First-principles data

Formula; Space group; Case; measured; Theory; Result
tetragonal CsRu2Sb2; #139; -; -; DFT-r2SCAN; "density 6.78 g/cm³; energy above competing phases 104 meV/atom; cohesive energy 3.90 eV/atom; states at Fermi level 0.65 per eV per atom"
tetragonal Al2BeN4Si; #121; -; -; r2SCAN+rVV10; "density 3.26 g/cm³; energy above competing phases 50 meV/atom; cohesive energy 5.94 eV/atom"
Hf3Cd2N2; R-3m; -; -; DFT-r2SCAN; "density 11.82 g/cm³; energy above competing phases 59 meV/atom; cohesive energy 5.49 eV/atom; states at Fermi level 0.43 per eV per atom"
tetragonal Li3Sn7Te10; #123; -; -; DFT-r2SCAN; "density 5.92 g/cm³; energy above competing phases 41 meV/atom; cohesive energy 2.93 eV/atom; states at Fermi level 0.40 per eV per atom"
SrPbSeIF; P4/nmm; -; -; optB86b-vdW; "density 6.01 g/cm³; energy above competing phases 42 meV/atom"
MnGaO3; P-1; -; -; DFT-r2SCAN; "density 5.25 g/cm³; cohesive energy 4.98 eV/atom"
ScInAl2O6; P21/m; -; -; DFT-r2SCAN; "density 4.47 g/cm³; energy above competing phases 35 meV/atom; cohesive energy 6.11 eV/atom"
Ta4BTe8; Pbam; -; -; DFT-r2SCAN; "density 8.10 g/cm³; energy above competing phases -31 meV/atom; cohesive energy 4.77 eV/atom; states at Fermi level 0.23 per eV per atom"
SnO2; Pnma; -; "SnO2 (P42/mnm): cohesive energy 1381.1 kJ/mol (enthalpy of atomisation at 298.15 K); SnO2 (cassiterite, P42/mnm): density 6.95 g/cm³ (single crystal)"; r2SCAN+rVV10; "density 6.69 g/cm³; energy above competing phases 56 meV/atom; cohesive energy 4.95 eV/atom"
rhombohedral In2N8Sc9; #166; spin-restricted; -; r2SCAN+rVV10; "density 5.02 g/cm³; cohesive energy 6.24 eV/atom; states at Fermi level 0.192 per eV per atom"
GdIn3Ga8ClF35; P1; -; -; DFT-r2SCAN; "density 4.64 g/cm³; energy above competing phases 52 meV/atom; cohesive energy 4.29 eV/atom"
monoclinic NiO7Pm4; #12; -; -; DFT-r2SCAN; "density 7.49 g/cm³; energy above competing phases 37 meV/atom"
triclinic Ba2P2S6 (barium hexathiohypodiphosphate); #2; -; -; r2SCAN+rVV10; "density 3.50 g/cm³; energy above competing phases 9 meV/atom; cohesive energy 4.39 eV/atom"
Pb2Bi2Cu2O4TeSe; Pmma; -; -; r2SCAN+rVV10; "density 9.10 g/cm³; energy above competing phases 24 meV/atom; cohesive energy 3.90 eV/atom"
tetragonal Ir6Zn; #139; -; -; DFT-r2SCAN; "density 20.48 g/cm³; energy above competing phases 28 meV/atom; cohesive energy 6.36 eV/atom; states at Fermi level 0.75 per eV per atom"
triclinic BrCdF15Pd7; #1; -; -; r2SCAN0; density 6.38 g/cm³
orthorhombic CaGeO5Si; #19; -; -; DFT-r2SCAN; "density 4.13 g/cm³; cohesive energy 5.78 eV/atom"
rhombohedral Cr4KS8; #166; -; -; DFT-r2SCAN; "density 2.76 g/cm³; energy above competing phases 90 meV/atom; cohesive energy 3.89 eV/atom; states at Fermi level 0.47 per eV per atom"
monoclinic Sn(PO4)(OH)·H2O; #14; -; -; DFT-r2SCAN; "density 3.49 g/cm³; energy above competing phases 76 meV/atom; cohesive energy 4.44 eV/atom"
LiAc3GeTe3; I4132; -; -; r2SCAN+rVV10; "density 6.72 g/cm³; energy above competing phases 33 meV/atom; cohesive energy 4.61 eV/atom"
monoclinic AgSe5Ta35Te5; #3; -; -; r2SCAN+rVV10; "density 13.54 g/cm³; energy above competing phases 35 meV/atom; cohesive energy 7.21 eV/atom; states at Fermi level 0.71 per eV per atom"
orthorhombic OsPSb; #31; -; -; DFT-r2SCAN; "density 10.50 g/cm³; energy above competing phases 54 meV/atom; cohesive energy 4.93 eV/atom"
tetragonal NaTl (sodium thallide); #123; -; -; DFT-r2SCAN; "density 6.95 g/cm³; energy above competing phases 40 meV/atom; cohesive energy 1.71 eV/atom; states at Fermi level 0.50 per eV per atom"
Hf4Zr3TiO16; P1; -; -; DFT-r2SCAN; "density 8.04 g/cm³; cohesive energy 7.54 eV/atom"
trigonal AlGa2P3; #156; -; -; DFT-r2SCAN; "density 3.53 g/cm³; energy above competing phases 1 meV/atom; cohesive energy 3.84 eV/atom"
Ba4GeSe2; I-42d; -; -; DFT-r2SCAN; "density 5.13 g/cm³; energy above competing phases 51 meV/atom; cohesive energy 4.03 eV/atom"
orthorhombic SrO2 (strontium peroxide); #71; -; SrO2 (I4/mmm): density 4.78 g/cm³; DFT-r2SCAN; "density 4.36 g/cm³; energy above competing phases 23 meV/atom; cohesive energy 4.57 eV/atom"
cubic PbS32Zn31; #215; -; -; DFT-r2SCAN; "density 4.24 g/cm³; energy above competing phases 24 meV/atom; cohesive energy 3.18 eV/atom"
Cr3Si5B; Cmcm; -; -; DFT-PBEsol; "density 5.22 g/cm³; energy above competing phases 34 meV/atom; states at Fermi level 0.24 per eV per atom"
Al2TeO6; P321; -; -; DFT-r2SCAN; "density 5.33 g/cm³; energy above competing phases 66 meV/atom; cohesive energy 5.26 eV/atom"
tetragonal AgS2Tm; #113; -; -; DFT-r2SCAN; density 6.72 g/cm³
tetragonal Cd4ClPS2; #82; -; -; r2SCAN+rVV10; "density 4.61 g/cm³; energy above competing phases 38 meV/atom; cohesive energy 2.71 eV/atom"